DFT results

Q: What does DD-PBE0 on r²SCAN geometries give for Ru dissolved interstitially in a-SiCN:H with 21% H (q = +3, midgap Fermi level, mean over the most stable site in each supercell) (remark: not checked against measurements; the glass is a bond-switching model; charge or spin leaves the guest in some cells; the guest binds to a flaw of the glass in some cells; the glass settled further in some cells)?
A: The solution energy relative to a free Ru atom is 0.20 eV.

Task: estimate the r²SCAN+rVV10 result for wz-GaN:Ca,Si with 8.33% Ca and 8.33% Si as percentages of all cation sites ((0001)-oriented film at 0% biaxial strain, single Ga40Ca4Si4N48 special quasirandom structure) (remark: not checked against measurements).
Answer: cell parameter a 3.201 Å and c-axis lattice constant 5.211 Å

Task: estimate the r2SCAN result for N at a vacancy of Ir near Ir on Al's site in AlIr (No. 221).
Answer: distance from the N defect atom to the nearest Ir site of the perfect lattice 1.23 Å

Q: What does RPBE on r²SCAN geometries give for Zn in solid solution in dititanium nitride (No. 136) (chemical-potential range limited by precipitation of the pure elements or by vacancies forming spontaneously, without other compounds as competing phases) (remark: not checked against measurements)?
A: The equilibrium interstitial diffusion activation energy Q in the Ti-rich limit, measured from its lowest-energy site is 0.99 eV and the equilibrium interstitial diffusion activation energy Q in the N-rich limit, measured from its lowest-energy site is 2.76 eV.

Q: What does r2SCAN give for an O atom (bonded to 2 In and 2 Ga; 3.56 Å from the defect) at interstitial H (charge -1; as H on metal; nearest metals Ga at 1.7 Å, In at 1.9 Å, Ga at 2.8 Å, Ga at 3.0 Å and Ga at 3.0 Å) in amorphous In-Ga-Zn oxide (In:Ga:Zn = 2:3:1) (remark: such values missed their lab check; a learned potential made the glass; usually not the lowest form at this charge)?
A: The ¹⁷O quadrupole coupling constant (C_Q) is 3.21 MHz and the η_Q is 0.48.

Q: What does optB88-vdW//rev-vdW-DF2 give for Al(C2H5)3 on hfac-precovered (2.2 nm⁻²) Al-terminated θ-CuAl2(001) (1.83 nm² cell, hfac: hexafluoroacetylacetonate) (remark: the same calculation in rev-vdW-DF2 missed its lab check on clean surfaces; the layer rearranges into a lower form than its reference; the search may have missed a lower arrangement of the layer; the clean surface's cell may differ in width; it binds differently on the clean surface)?
A: The adsorption energy difference from the bare surface (positive if weaker) is 0.31 eV.

Task: estimate the r2SCAN result for the Si_La–N_O center in hexagonal lanthana (charge -2, on the O site with 6 La at 2.73 Å, atom: O with 1 Si at 1.76 Å and 3 La at 2.51 to 2.71 Å, 1.8 Å from the defect).
Answer: net Bader charge on O in the ground state -1.54 e and Δq_Bader(O) relative to the pristine bulk -0.18 e

Q: What does r²SCAN+rVV10 give for HfO2:Be (Pca2₁, 3.12% cation-site substitution, 1.56% of O sites vacant for charge balance) ((111) film, equibiaxial strain -2%, one SQS realization (Hf31BeO63), lowest unconstrained path found for polarization switching in 32 f.u.)?
A: The V/N_cation at the transition state is 32.55 Å³ and the calculated band gap (at the transition state) is 4.07 eV.